Ti3Mo4 (C2/m), (110) surface, 8.5 Å film
functional: optB88-vdW
D(E) averaged from about 0.2 eV below to about 0.2 eV above EF: 1.270 states/eV per atom

HfZr2CN2 (P-3m1), (10-10) surface, 8.4 Å film
functional: PBEsol
D(E) averaged from about 0.2 eV below to about 0.2 eV above EF: 0.341 states/eV per atom

(001)-oriented NaCl-type LaSe surface, slab thickness = 15.3 Å
functional: PBE+SOC
D(E) averaged from about 0.2 eV below to about 0.2 eV above EF: 0.529 states/eV per atom

(110)-oriented bcc Mo surface, slab thickness = 6.7 Å
functional: PW91
D(E) averaged from about 0.2 eV below to about 0.2 eV above EF: 1.039 states/eV per atom

IrCo6 (C2/m), (100) surface, 12.4 Å film
functional: PBEsol
D(E) averaged from about 0.2 eV below to about 0.2 eV above EF: 1.205 states/eV per atom
spin polarization near the Fermi level: -55.93 %
largest single-site spin moment (m_max): 1.752 μB

FeCoNi, film with its surfaces parallel to the (001) planes, film thickness ~12 Å, plane indexed on the ordered lattice, Mo replacing the outermost Fe atoms
functional: BLYP
D(E) averaged from about 0.2 eV below to about 0.2 eV above EF: 1.191 states/eV per atom
spin polarization near the Fermi level: -32.44 %
largest single-site spin moment (m_max): 2.771 μB

(11-20)-oriented RhCo surface (No. 166), slab thickness = 6.5 Å
functional: PBEsol
D(E) averaged from about 0.2 eV below to about 0.2 eV above EF: 1.401 states/eV per atom
spin polarization near the Fermi level: -30.71 %
largest single-site spin moment (m_max): 2.031 μB

(10-10)-oriented AuCuSn2 surface (No. 164), slab thickness = 11.2 Å
functional: PBEsol
D(E) averaged from about 0.2 eV below to about 0.2 eV above EF: 0.474 states/eV per atom